We ran HSE06 on r²SCAN geometries on an O atom (bonded to 1 In and 3 Zn; 3.34 Å from the defect) at an O vacancy holding one H (charge +1; as H on metal; the missing O was bonded to 2 Ga and 1 Zn; nearest metals Ga at 1.8 Å, Ga at 2.0 Å, Zn at 2.7 Å, Zn at 2.9 Å and Zn at 3.2 Å) in a-InGaZnO4 (cooling rate 3 K/ps) (remark: such values missed their lab check; a learned potential made the glass) and found that its NQCC C_Q for ¹⁷O is 0.89 MHz.